Simulation summary

compound & space group & theory & remark & alloy formation enthalpy from the R$\bar{3}$m parent compounds LaCuO$_2$ and InCuO$_2$ [meV per atom] \\
\hline
LaIn3Cu4O8 & R-3m & PET-OMAD-S (machine-learned potential) & doubtful: the cell and its end members may not have kept one structure & 46.51 \\